DFT results

Task: estimate the HSE06 on r²SCAN geometries result for a Zn atom (bonded to 5 O at 1.96 to 2.27 Å) in low-density non-crystalline InGaZnO$_{4}$ (mass density 5.24 g/cm³) (no defects, quench #1) (remark: such values missed their lab check; a learned potential made the glass).
Answer: quadrupole coupling C_Q of ⁶⁷Zn -11.2 MHz

Q: What does r²SCAN give for a Zn atom (bonded to 5 O at 1.94 to 2.44 Å) in amorphous In-Ga-Zn oxide (In:Ga:Zn = 1:1:2) (defect-free, quenched sample 5) (remark: such values missed their lab check; a learned potential made the glass)?
A: The quadrupole coupling C_Q of ⁶⁷Zn is 22.2 MHz and the field-gradient asymmetry η is 0.44.

Q: What does r²SCAN give for a Zn atom (bonded to 4 O; 3.34 Å from the defect) at interstitial H (charge +1; as a hydroxyl; nearest metals Zn at 2.4 Å, Zn at 2.5 Å, Zn at 2.6 Å, Zn at 2.8 Å and Zn at 2.9 Å) in non-crystalline In–Ga–Zn oxide with [In]:[Ga]:[Zn] = 1:3:6 (remark: such values missed their lab check; a learned potential made the glass; includes a lasting rearrangement of the glass)?
A: The quadrupole coupling C_Q of ⁶⁷Zn is -20.9 MHz and the field-gradient asymmetry η is 0.53.

Q: What does r²SCAN give for a Zn atom (bonded to 5 O; 2.73 Å from the defect) at interstitial H (charge -1; as a hydroxyl; nearest metals Zn at 2.4 Å, Ga at 2.5 Å, Zn at 2.6 Å, Ga at 2.7 Å and Zn at 2.7 Å) in non-crystalline In–Ga–Zn oxide with [In]:[Ga]:[Zn] = 1:2:1 (remark: such values missed their lab check; a learned potential made the glass; it may ionize in a larger cell; metals trap two of the electrons, and in HSE06 such forms are almost never as stable as charge +1)?
A: The quadrupole coupling C_Q of ⁶⁷Zn is 15.9 MHz and the field-gradient asymmetry η is 0.30.

Task: estimate the LAK on r²SCAN geometries result for a Zn atom (bonded to 5 O; 3.20 Å from the defect) at an O vacancy (charge 0; the missing O was bonded to 4 Zn; nearest metals Zn at 1.5 Å, Zn at 1.8 Å, Zn at 1.9 Å, Zn at 3.2 Å and Zn at 3.3 Å) in non-crystalline In–Ga–Zn oxide with [In]:[Ga]:[Zn] = 1:1:4 (remark: such values missed their lab check; a learned potential made the glass).
Answer: quadrupole coupling C_Q of ⁶⁷Zn -3.8 MHz

Task: estimate the r²SCAN result for a Zn atom (neighbours O at 1.91, 1.93, 1.97 and 2.33 Å; nearest metal Zn at 2.84 Å; 2.9 Å from the defect) at interstitial H (charge +1; as a hydroxyl; nearest metals Zn at 2.6 Å, In at 2.7 Å, In at 2.7 Å, In at 2.9 Å and Zn at 2.9 Å) in non-crystalline In–Ga–Zn oxide with [In]:[Ga]:[Zn] = 5:1:6 (remark: such values missed their lab check; a learned potential made the glass).
Answer: quadrupole coupling C_Q of ⁶⁷Zn 31.0 MHz and field-gradient asymmetry η 0.72

Task: estimate the HSE06 on r²SCAN geometries result for a Zn atom (bonded to 4 O; 3.87 Å from the defect) at an O vacancy holding one H (charge -1; as H on metal; the missing O was bonded to 4 In; nearest metals In at 1.9 Å, In at 2.1 Å, In at 2.3 Å, In at 2.6 Å and Zn at 3.1 Å) in amorphous ternary oxide containing indium and zinc in a mole ratio of 1 to 1 (remark: such values missed their lab check; a learned potential made the glass; it may ionize in a larger cell; metals trap two of the electrons, and in HSE06 such forms are almost never as stable as charge +1).
Answer: quadrupole coupling C_Q of ⁶⁷Zn 26.8 MHz

Q: What does r²SCAN give for a Zn atom (bonded to 4 O; 3.10 Å from the defect) at an O vacancy (charge 0; the missing O was bonded to 3 In and 1 Zn; nearest metals In at 2.0 Å, In at 2.0 Å, In at 2.7 Å, Zn at 2.7 Å and Zn at 2.9 Å) in amorphous ternary oxide containing indium and zinc in a mole ratio of 1 to 3 (remark: such values missed their lab check; a learned potential made the glass; it may ionize in a larger cell)?
A: The quadrupole coupling C_Q of ⁶⁷Zn is -15.7 MHz and the field-gradient asymmetry η is 0.29.

Task: estimate the LAK on r²SCAN geometries result for a Zn atom (bonded to 5 O at 1.93 to 2.18 Å) in non-crystalline In–Ga–Zn oxide with [In]:[Ga]:[Zn] = 3:2:1 (no defects, quench #2) (remark: such values missed their lab check; a learned potential made the glass).
Answer: quadrupole coupling C_Q of ⁶⁷Zn 26.3 MHz

Q: What does HSE06 on r²SCAN geometries give for a Zn atom (bonded to 4 O; 3.68 Å from the defect) at an O vacancy (charge 0; the missing O was bonded to 1 In and 4 Zn; nearest metals Zn at 1.7 Å, Zn at 1.7 Å, In at 2.3 Å, Zn at 2.3 Å and Zn at 2.4 Å) in amorphous ternary oxide containing indium and zinc in a mole ratio of 1 to 5 (remark: such values missed their lab check; a learned potential made the glass; it may ionize in a larger cell)?
A: The quadrupole coupling C_Q of ⁶⁷Zn is -20.5 MHz.

Q: What does r²SCAN give for a Zn atom (bonded to 4 O; 3.96 Å from the defect) at an O vacancy (charge 0; the missing O was bonded to 1 In, 1 Ga and 1 Zn; nearest metals Zn at 1.5 Å, Ga at 1.7 Å, In at 2.1 Å, Ga at 2.9 Å and Zn at 3.5 Å) in non-crystalline In–Ga–Zn oxide with [In]:[Ga]:[Zn] = 2:1:1 (remark: such values missed their lab check; a learned potential made the glass)?
A: The quadrupole coupling C_Q of ⁶⁷Zn is -22.5 MHz and the field-gradient asymmetry η is 0.43.